Q: What does r²SCAN give for a neutral Sn vacancy (V_Sn) (site 2 of 2) in Pb3CdSn2Te6 [Pm] (24-atom supercell, referenced to the pure elements)?
A: The E_form is 1.00 eV.

Task: estimate the v2-sregTM result for the (10-10) facet of Co2AlSi2 [P-3m1] (6.7-Å-thick slab).
Answer: density of electronic states g(E) within roughly 0.2 eV on either side of the Fermi level 0.503 states/eV per atom

Task: estimate the GGA-PBEsol result for the (11-20) facet of W2MoCrN4 [P-6m2] (4.2-Å-thick slab).
Answer: surface formation energy 2.61 J m⁻²

Q: What does HSE give for the (001) surface of CsPO2H2 [Pnma] (11.9 Å film)?
A: The surface formation energy is 0.08 J m⁻².

Q: What does optPBE-vdW give for a neutral Ti vacancy (V_Ti) in TiTaCr4 [F-43m] (24-atom supercell, referenced to the pure elements) (remark: doubtful: it includes the strain energy of another functional's geometry)?
A: The E_form is 4.59 eV.

Task: estimate the BEEF-vdW result for the (100) facet of Pt6Ni5Al [C2/m] (6.5-Å-thick slab) (remark: doubtful: it includes the strain energy of another functional's geometry).
Answer: surface formation energy 1.57 J m⁻²

Task: estimate the r²SCAN result for neutral H at an interstitial site (H_i) in SnGe5Si8 [R3m] (supercell of 42 atoms).
Answer: maximum displacement of a host atom from its unrelaxed position 0.359 Å

Task: estimate the HSE result for MgCdZnTe3 [Cm].
Answer: minimum nearest-neighbour distance 2.661 Å

Q: What does HISS give for TaWN [P4/nmm]?
A: The density of electronic states g(E) within roughly 0.4 eV on either side of the Fermi level is 0.215 states/eV per atom.

Q: What does DD-r²SCANH give for spinel CdAl2O4 [Fd-3m]?
A: The calculated VBM–CBM gap is 5.75 eV.

Q: What does r²SCAN give for a neutral Zr vacancy (V_Zr) (site 1 of 2) in Zr3Pd12In [P4/mmm] (supercell of 32 atoms)?
A: The density of electronic states g(E) within roughly 0.4 eV on either side of the Fermi level is 0.533 states/eV per atom.

Q: What does r²SCAN give for Y4InSe3 [I4/mmm]?
A: The formation energy per atom is -1.70 eV/atom.

Q: What does r²SCAN give for a neutral P vacancy (V_P) (next to 2 Mo, 1 P and 2 W) in W2Mo2P5As3 [Cm] (supercell of 36 atoms)?
A: The mean outward displacement of first-shell atoms from the defect site is 0.063 Å and the maximum displacement of a host atom from its unrelaxed position is 0.189 Å.

Task: estimate the PBE0-1/3 result for neutral O at an interstitial site (O_i) in Mg2Zn3S5 [I-4m2] (supercell of 50 atoms).
Answer: calculated largest gap near E_F 4.969 eV and calculated gap between the highest occupied and lowest unoccupied levels 4.969 eV

Task: estimate the r²SCAN result for PuO2 [Fm-3m] (remark: doubtful).
Answer: density of electronic states g(E) within roughly 0.4 eV on either side of the Fermi level 0.805 states/eV per atom and spin polarisation near the Fermi level 100 %

Task: estimate the DFT-LDA result for a neutral Se vacancy (next to 1 Y) in CaYSe2F [P4/nmm] (30-atom cell, from the pure elements) (remark: doubtful: it includes the strain energy of another functional's geometry).
Answer: E_form 2.19 eV